{"compound": "gaseous ZnMe(OEt)", "system": "name: ethoxo(methyl)zinc", "method": "G0W0@ωB97X-D3(BJ)//ωB97X-D3(BJ)", "binding energy of occupied level 1 counted down from the HOMO, degenerate levels counted once [eV]": 9.6}
{"compound": "gaseous CHCl2I", "system": "name: dichloroiodomethane", "method": "G0W0@ωB97X-D3(BJ)//ωB97X-D3(BJ)", "binding energy of occupied level 1 counted down from the HOMO, degenerate levels counted once [eV]": 10.2, "binding energy of occupied level 2 counted down from the HOMO, degenerate levels counted once [eV]": 11.3, "binding energy of occupied level 3 counted down from the HOMO, degenerate levels counted once [eV]": 11.8, "binding energy of occupied level 4 counted down from the HOMO, degenerate levels counted once [eV]": 12.5, "binding energy of occupied level 5 counted down from the HOMO, degenerate levels counted once [eV]": 15.0, "binding energy of occupied level 6 counted down from the HOMO, degenerate levels counted once [eV]": 15.7}
{"compound": "gaseous Cr(CO)4(PMe3)", "system": "name: tetracarbonyl(trimethylphosphine)chromium", "method": "G0W0@ωB97X-D3(BJ)//ωB97X-D3(BJ)", "remark": "not checked against measurements", "binding energy of occupied level 1 counted down from the HOMO, degenerate levels counted once [eV]": 7.1, "binding energy of occupied level 2 counted down from the HOMO, degenerate levels counted once [eV]": 7.3, "binding energy of occupied level 3 counted down from the HOMO, degenerate levels counted once [eV]": 10.1, "binding energy of occupied level 4 counted down from the HOMO, degenerate levels counted once [eV]": 12.5, "binding energy of occupied level 5 counted down from the HOMO, degenerate levels counted once [eV]": 13.3, "binding energy of occupied level 6 counted down from the HOMO, degenerate levels counted once [eV]": 13.3}
{"compound": "gaseous HfI(NMe2)3", "system": "name: tris(dimethylamido)iodohafnium", "method": "G0W0@ωB97X-D3(BJ)//ωB97X-D3(BJ)", "remark": "not checked against measurements", "binding energy of occupied level 1 counted down from the HOMO, degenerate levels counted once [eV]": 8.5, "binding energy of occupied level 2 counted down from the HOMO, degenerate levels counted once [eV]": 8.6, "binding energy of occupied level 3 counted down from the HOMO, degenerate levels counted once [eV]": 9.3, "binding energy of occupied level 4 counted down from the HOMO, degenerate levels counted once [eV]": 10.1, "binding energy of occupied level 5 counted down from the HOMO, degenerate levels counted once [eV]": 11.4, "binding energy of occupied level 6 counted down from the HOMO, degenerate levels counted once [eV]": 13.2}
{"compound": "gaseous SiH2(NEtMe)", "system": "name: (ethylmethylamido)dihydridosilicon", "method": "G0W0@ωB97X-D3(BJ)//ωB97X-D3(BJ)", "remark": "not checked against measurements", "binding energy of occupied level 1 counted down from the HOMO, degenerate levels counted once [eV]": 7.3, "binding energy of occupied level 2 counted down from the HOMO, degenerate levels counted once [eV]": 9.1, "binding energy of occupied level 3 counted down from the HOMO, degenerate levels counted once [eV]": 10.0, "binding energy of occupied level 4 counted down from the HOMO, degenerate levels counted once [eV]": 11.9, "binding energy of occupied level 5 counted down from the HOMO, degenerate levels counted once [eV]": 12.2, "binding energy of occupied level 6 counted down from the HOMO, degenerate levels counted once [eV]": 12.2}